Simulation summary

We ran r²SCAN on PBEsol geometries on oxygen atoms inserted at random interstitial positions in orthorhombic Si2Ti (space group Cmcm) (12.1 per 100 lattice sites, begun on the site that a later DFT search found) and found that its energy shift per interstitial if initialised instead on the learned-potential site is -0.05 eV. We ran PBEsol on carbon atoms inserted at random interstitial positions in cubic AlNi (space group Pm-3m) (c = 2.8/100 per lattice site, initialized at the position found in a DFT site search) (remark: the interstitials may not be on their most stable site; many interstitials left their starting site) and found that its energy shift per interstitial if initialised instead on the learned-potential site is 0.00 eV. We ran PBEsol on hydrogen atoms inserted at random interstitial positions in cubic Al3Sc (space group Pm-3m) (2.9 per 100 lattice sites, initial site selected by a machine-learning potential) (remark: the interstitials may not be on their most stable site) and found that its energy difference per interstitial, starting on the DFT-searched site instead of the original site is -0.05 eV.